Calculated properties

GGA-PBEsol gives AlNi₃ (No. 221) (L12-ordered, fully relaxed [100] tensile test) a magnetic moment per 4-atom cell at 0% tensile strain of 0.72 μ_B, a magnetic moment per 4-atom cell at 1% tensile strain of 0.72 μ_B, a magnetic moment per 4-atom cell at 2.5% tensile strain of 0.70 μ_B, a magnetic moment per 4-atom cell at 5% tensile strain of 0.64 μ_B, a magnetic moment per 4-atom cell at 7.5% tensile strain of 0.56 μ_B and a magnetic moment per 4-atom cell at 10% tensile strain of 0.46 μ_B.